First-principles data

Q: What does GGA-PBEsol give for cubic hafnium(IV) nitride?
A: The shear modulus of a randomly oriented polycrystal is 147 GPa, the polycrystalline Young's modulus E is 370 GPa, the orientation-averaged Poisson's ratio is 0.255, the elastic stiffness constant C11 is 460 GPa, the elastic stiffness constant C12 is 148 GPa and the elastic stiffness constant C13 is 148 GPa.

Q: What does LDA give for In2BaO4 in P21/c, No. 14?
A: The cell parameter a is 10.285 Å, the lattice parameter b is 5.775 Å, the cell length c is 14.255 Å and the angle β between lattice vectors a and c is 109.82 degrees.